HSE gives LaBi2Te4I in #156 (carriers: electrons) an electron mass in HSE06, in the lightest direction of 0.17 mₑ, an electron mass in HSE06, in the heaviest direction of 1.05 mₑ, an assured density-of-states mass of the electrons in HSE06 of 0.40 mₑ, a complexity factor of the electrons in HSE06 of 2.2, an assured complexity factor of the electrons in HSE06 of 2.2 and a least vertical distance from the electrons' band to the next, near its edge, in HSE06 of 0.07 eV.
HSE gives TiSeS2 in #11 (carriers: electrons) an electron mass in HSE06, in the lightest direction of 0.16 mₑ, an electron mass in HSE06, in the heaviest direction of 9.56 mₑ, an assured density-of-states mass of the electrons in HSE06 of 1.31 mₑ, a complexity factor of the electrons in HSE06 of 5.6, an assured complexity factor of the electrons in HSE06 of 5.5 and a least vertical distance from the electrons' band to the next, near its edge, in HSE06 of 0.31 eV.
HSE predicts that HfTiS6 in #2 (carriers: electrons) has an electron mass in HSE06, in the lightest direction of 0.35 mₑ, an electron mass in HSE06, in the heaviest direction of 4.66 mₑ, an assured density-of-states mass of the electrons in HSE06 of 1.20 mₑ, a complexity factor of the electrons in HSE06 of 1.9, an assured complexity factor of the electrons in HSE06 of 1.9 and a least vertical distance from the electrons' band to the next, near its edge, in HSE06 of 0.43 eV.
HSE gives OsAs4 in #14 (carriers: electrons) an electron mass in HSE06, in the lightest direction of 0.28 mₑ, an electron mass in HSE06, in the heaviest direction of 0.62 mₑ, an assured density-of-states mass of the electrons in HSE06 of 0.35 mₑ, a complexity factor of the electrons in HSE06 of 1, an assured complexity factor of the electrons in HSE06 of 1 and a least vertical distance from the electrons' band to the next, near its edge, in HSE06 of 1.07 eV.